DFT results

CaZn2P (space group No. 8) | HISS (remark: without LO-TO splitting) | highest optical phonon frequency at Γ: 305 cm^-1
Ba2ZnWO6 (space group Fm-3m), +2.4% biaxial strain in the (110) plane | DD-RSH-CAM | theoretical lowest direct band-gap energy E_dir: 5.593 eV
KBaSeI (space group No. 123) | DFT (LDA) | formation energy from the elements: -1.83 eV/atom
Fe3IrN (space group No. 221) | DFT-PBEsol | magnetization M: 1.41 μB/atom
InAl3As2Sb2 (space group No. 160), at 3 GPa | DFT-PBEsol (remark: without LO-TO splitting) | highest optical phonon frequency at Γ: 380 cm^-1
Nb3W2Mo (space group P2/m), +2.25% uniaxial strain along [001] | LDA (VWN) | density of electronic states g(E) within roughly 0.2 eV on either side of the Fermi level: 0.628 states/eV per atom
Be4S3O (space group No. 215) | hybrid DFT (HSE06) | enthalpy of mixing ΔH_mix from the F-43m end members BeS and BeO: 195.8 meV/atom
Mg3Zn2O5 (space group No. 166), biaxially strained by -1.6% in the (0001) plane | DFT-PBEsol | wavenumber of the lowest-lying optical phonon at the Brillouin zone centre (negative if imaginary): 94.22 cm^-1 | direction-averaged lattice contribution to the thermal conductivity at 300 K: 11.73 W/m·K | κL perpendicular to c at 300 K: 13.74 W/m·K | lattice thermal conductivity parallel to c (300 K): 7.700 W/m·K | isotopically pure lattice thermal conductivity κ_pure at 300 K, averaged over x, y and z: 12.10 W/m·K
ZnO (zinc oxide) (space group No. 156) | hybrid DFT (HSE06) | mass density: 5.662 g/cc | ⟨dNN⟩: 1.978 angstrom | a-axis length: 3.235 angstrom | c-axis lattice parameter: 26.34 angstrom | mean distance between the oxygen site and the 4 closest atoms: 1.979 angstrom; vs observed: ZnO (P63mc): density 5.606 g/cm³ (bulk)
BaNiPF (space group P4/nmm) | DFT (r2SCAN) | formation energy from the elements: -2.10 eV/atom
TaMnCoAl (space group No. 216), at 4.5 GPa | r²SCAN0 | theoretical bandgap energy: 2.45 eV
Si2Ge3C (space group No. 44), biaxially strained by +1% in the (001) plane | hybrid DFT (HSE06) (remark: without LO-TO splitting) | highest optical phonon frequency at Γ: 663 cm^-1